First-principles data

crystal  case  functional  remark  result
amorphous HfO2 with 6.7 OH per nm²  reaction O-TiCl3* + H2O → O-TiCl2(OH)* + HCl (co-reactant's ligand exchange; following O-H* + TiCl4 → O-TiCl3* + HCl; the grafted Ti is bonded to one O and one OH of the surface), 1.19 nm² cell  HSE06-D3(BJ)//r2SCAN+rVV10  r2SCAN+rVV10 missed its lab check on barriers; one patch of a glass that a learned potential made  forward barrier from the adsorbed state 0.47 eV; transition-state energy relative to the separated reactants -0.12 eV; activation barrier for the reverse reaction, starting from the adsorbed products 0.39 eV; overall barrier height including desorption, max(E$_j$ − E$_i$) over all states i and later states j 0.66 eV
OH-terminated α-cristobalite SiO$_2$(101) with 4.9 OH nm⁻² as single silanols  reaction O-H* + TiCp(OMe)3 → O-Ti(C5H5)(OMe)2* + MeOH (first ligand exchange), calculated in a cell of 1.63 square nanometers  HSE06-D3(BJ)//r2SCAN+rVV10 with a ωB97M-V cluster correction  r2SCAN+rVV10 missed its lab check on barriers  forward barrier from the adsorbed state 0.60 eV; transition-state energy relative to the separated reactants -0.78 eV; activation barrier for the reverse reaction, starting from the adsorbed products 0.79 eV; overall barrier height including desorption, max(E$_j$ − E$_i$) over all states i and later states j 0.65 eV
H-Ge(100) surface (2×1, 1 H on each dimer atom)  etch step (*Ge)2GeBr2 → the surface without it + GeBr2(g) (GeBr2 leaving; once the site has reacted with 1 HBr), computational cell spanning 1.28 nm² in the surface plane  HSE06-D3(BJ)//r2SCAN+rVV10  r2SCAN+rVV10 missed its lab check on barriers; a lower path may exist; no saddle was found  ΔE‡ 2.91 eV
β-phase Si$_3$N$_4$(0001) at coverages of 6.0 NH$_2$ nm⁻² and 6.0 NH nm⁻²  reaction N-Zr(NH2)(NMe2)2* + NH3 → N-Zr(NH2)2(NMe2)* + HNMe2 (co-reactant's ligand exchange; following N-H* + Zr(NMe2)4 → N-Zr(NMe2)3* + HNMe2 and then N-Zr(NMe2)3* + NH3 → N-Zr(NH2)(NMe2)2* + HNMe2; the grafted Zr is bonded to one NH and one NH2 of the surface), calculated in a cell of 1.50 square nanometers  RPBE//r2SCAN+rVV10  r2SCAN+rVV10 missed its lab check on barriers  forward barrier from the adsorbed state 0.80 eV; transition-state energy relative to the separated reactants 0.54 eV; activation barrier for the reverse reaction, starting from the adsorbed products 0.52 eV; overall barrier height including desorption, max(E$_j$ − E$_i$) over all states i and later states j 0.80 eV
2×1-reconstructed Si(001) with all other surface sites terminated by Cl  reaction C2H2(g) → C2H2* (addition to dangling bonds; one C atom bonds to each site) at the two atoms of one dimer (bare Si and bare Si), calculated in a cell of 2.36 square nanometers  HSE06-D3(BJ)//r2SCAN+rVV10 with a ωB97M-V cluster correction  r2SCAN+rVV10 missed its lab check on barriers  forward barrier from the adsorbed state 0.00 eV; transition-state energy relative to the separated reactants -0.75 eV; reverse barrier 2.49 eV
Si$_{0.5}$Ge$_{0.5}$(100), OH-terminated Si and H-terminated Ge in each dimer, on alternate sides of the row  etch step (*GeH)(*Si)2Si(OH) + HBr(g) → (*GeH)(*Si)SiBr(OH) + *SiH (HBr breaking the Si-Si back bond), Si site with starting neighbours O 1.66 Å, Si 2.35 Å, Si 2.37 Å, Ge 2.47 Å, cell area 1.22 nm²  rev-vdW-DF2//r2SCAN+rVV10  r2SCAN+rVV10 missed its lab check on barriers; a lower path may exist; one random arrangement of the alloy; other bonds change too  activation energy E$_a$, referenced to the adsorbed state 1.28 eV; transition-state energy relative to the separated reactants 0.85 eV; reverse barrier 1.36 eV